| formula | space group | method | remark | result |
|---|---|---|---|---|
| C28H38Cl2Cu2N2P2PtS2 | P-1 | r²SCAN+rVV10 | - | elastic tensor component C44 6.8 GPa; elastic tensor component C55 4.2 GPa; elastic tensor component C66 8.5 GPa; elastic tensor component C14 2.5 GPa; elastic tensor component C15 0.6 GPa; elastic tensor component C16 2.7 GPa |
| AgTa2Te4 | Pm | r²SCAN+rVV10 | - | elastic tensor component C46 -0.6 GPa |
| AgGa4Rh5 | P4/mmm | DFT (r2SCAN) | - | elastic tensor component C11 294 GPa; elastic tensor component C12 147 GPa; elastic tensor component C13 144 GPa; elastic tensor component C33 275 GPa; elastic tensor component C44 86.9 GPa; elastic tensor component C66 87.0 GPa |
| AsNbZr | Pnma | DFT (r2SCAN) | - | elastic tensor component C44 107 GPa; elastic tensor component C55 78.6 GPa; elastic tensor component C66 126 GPa |
| AlN3Sr3 | P2_1/c | DFT (r2SCAN) | - | elastic tensor component C44 54.4 GPa; elastic tensor component C55 52.6 GPa; elastic tensor component C66 27.1 GPa; elastic tensor component C15 11.4 GPa; elastic tensor component C25 3.7 GPa; elastic tensor component C35 1.7 GPa |
| Cu9Mg2Pr | P6_3/mmc | DFT (r2SCAN) | - | elastic tensor component C11 168 GPa; elastic tensor component C12 78.6 GPa; elastic tensor component C13 76.6 GPa; elastic tensor component C33 178 GPa; elastic tensor component C44 42.7 GPa |
| DyNiSn | P-62m | DFT (r2SCAN) | - | elastic tensor component C11 181 GPa; elastic tensor component C12 57.3 GPa; elastic tensor component C13 77.5 GPa; elastic tensor component C33 149 GPa; elastic tensor component C44 71.6 GPa |
| MgAuGa | P-62m | DFT (r2SCAN) | - | elastic tensor component C11 163 GPa; elastic tensor component C12 67.1 GPa; elastic tensor component C13 73.5 GPa; elastic tensor component C33 81.4 GPa; elastic tensor component C44 37.0 GPa |
| AsSc3Te3 | P6_3/m | r²SCAN+rVV10 | - | elastic tensor component C11 67.8 GPa; elastic tensor component C12 21.7 GPa; elastic tensor component C13 20.9 GPa; elastic tensor component C33 97.4 GPa; elastic tensor component C44 27.7 GPa |
| C12H10CoN4O6V2 | P-1 | r²SCAN+rVV10 | - | elastic tensor component C11 36.2 GPa; elastic tensor component C12 18.8 GPa; elastic tensor component C13 29.2 GPa; elastic tensor component C22 55.2 GPa; elastic tensor component C23 15.6 GPa; elastic tensor component C33 76.4 GPa |
| La2PdS3 | C2/c | r²SCAN+rVV10 | elastically unstable | elastic tensor component C46 -12.5 GPa |
| GaPSe4 | P2_1/c | r²SCAN+rVV10 | - | elastic tensor component C11 21.6 GPa; elastic tensor component C12 11.0 GPa; elastic tensor component C13 20.1 GPa; elastic tensor component C22 22.5 GPa; elastic tensor component C23 15.9 GPa; elastic tensor component C33 25.9 GPa |
| Cu2InRh | P4/mmm | DFT (r2SCAN) | - | elastic tensor component C11 226 GPa; elastic tensor component C12 150 GPa; elastic tensor component C13 121 GPa; elastic tensor component C33 208 GPa; elastic tensor component C44 83.4 GPa; elastic tensor component C66 106 GPa |
| Bi3LaS6 | P2_1/m | r²SCAN+rVV10 | - | elastic tensor component C46 3.0 GPa |
| Ni6TaZn | P-6m2 | DFT (r2SCAN) | - | elastic tensor component C11 341 GPa; elastic tensor component C12 170 GPa; elastic tensor component C13 140 GPa; elastic tensor component C33 388 GPa; elastic tensor component C44 61.9 GPa |
| Mg5Au6Ga | Immm | DFT (r2SCAN) | - | elastic tensor component C44 51.1 GPa; elastic tensor component C55 13.0 GPa; elastic tensor component C66 52.2 GPa |
| BF5Mn | C2/c | r²SCAN+U | - | elastic tensor component C11 81.6 GPa; elastic tensor component C12 4.6 GPa; elastic tensor component C13 38.7 GPa; elastic tensor component C22 20.9 GPa; elastic tensor component C23 10.0 GPa; elastic tensor component C33 73.9 GPa |
| MoSeTe | R3m | r²SCAN+rVV10 | - | elastic tensor component C11 155 GPa; elastic tensor component C12 38.3 GPa; elastic tensor component C13 15.1 GPa; elastic tensor component C33 43.7 GPa; elastic tensor component C44 15.1 GPa; elastic tensor component C14 3.7 GPa |
| GaNTi2 | R3m | DFT (r2SCAN) | - | elastic tensor component C11 333 GPa; elastic tensor component C12 77.5 GPa; elastic tensor component C13 98.0 GPa; elastic tensor component C33 314 GPa; elastic tensor component C44 119 GPa; elastic tensor component C14 -10.2 GPa |
| AgAlGaMg2 | P2_1/m | DFT (r2SCAN) | - | elastic tensor component C46 5.5 GPa |
| Te3Zr2 | C2/m | r²SCAN+rVV10 | - | elastic tensor component C44 39.8 GPa; elastic tensor component C55 47.4 GPa; elastic tensor component C66 37.5 GPa; elastic tensor component C15 -20.0 GPa; elastic tensor component C25 17.0 GPa; elastic tensor component C35 -4.3 GPa |
| H4MgNi4Pr | Pmn2_1 | DFT (r2SCAN) | - | elastic tensor component C44 59.8 GPa; elastic tensor component C55 58.4 GPa; elastic tensor component C66 41.8 GPa |
| Al2O6Te | P321 | DFT (r2SCAN) | - | elastic tensor component C11 409 GPa; elastic tensor component C12 140 GPa; elastic tensor component C13 127 GPa; elastic tensor component C33 315 GPa; elastic tensor component C44 137 GPa; elastic tensor component C14 7.5 GPa |
| HfMoAs4 | Cm | DFT (r2SCAN) | - | elastic tensor component C11 312 GPa; elastic tensor component C12 50.1 GPa; elastic tensor component C13 68.8 GPa; elastic tensor component C22 217 GPa; elastic tensor component C23 76.3 GPa; elastic tensor component C33 240 GPa |
| C2H8ClN5O | P-1 | r²SCAN+rVV10 | - | elastic tensor component C45 0.9 GPa; elastic tensor component C46 0.3 GPa; elastic tensor component C56 1.4 GPa |
| Sc4Ni2In5 | P2/m | DFT (r2SCAN) | - | elastic tensor component C11 137 GPa; elastic tensor component C12 50.5 GPa; elastic tensor component C13 52.7 GPa; elastic tensor component C22 119 GPa; elastic tensor component C23 50.0 GPa; elastic tensor component C33 151 GPa |
| Cu2O19Rb2Si8 | P2_1/m | DFT (r2SCAN) | - | elastic tensor component C11 88.6 GPa; elastic tensor component C12 1.3 GPa; elastic tensor component C13 24.2 GPa; elastic tensor component C22 72.8 GPa; elastic tensor component C23 16.5 GPa; elastic tensor component C33 74.1 GPa |
| vlodavetsite (Ca2Al(SO4)2ClF2·4H2O) | - | DFT (r2SCAN) | - | elastic tensor component C16 6.0 GPa |
| ScIrAl | Pnma | DFT (r2SCAN) | - | elastic tensor component C44 35.6 GPa; elastic tensor component C55 31.5 GPa; elastic tensor component C66 55.8 GPa |
| MoNa4O5 | P-1 | DFT (r2SCAN) | - | elastic tensor component C45 -4.6 GPa; elastic tensor component C46 2.3 GPa; elastic tensor component C56 -1.9 GPa |
| C10H10Cd2N4O10 | P2_1/c | r²SCAN+rVV10 | - | elastic tensor component C46 1.9 GPa |
| CaSi2SrZn2 | P-3m1 | DFT (r2SCAN) | - | elastic tensor component C11 151 GPa; elastic tensor component C12 22.1 GPa; elastic tensor component C13 30.5 GPa; elastic tensor component C33 73.4 GPa; elastic tensor component C44 40.3 GPa; elastic tensor component C14 3.5 GPa |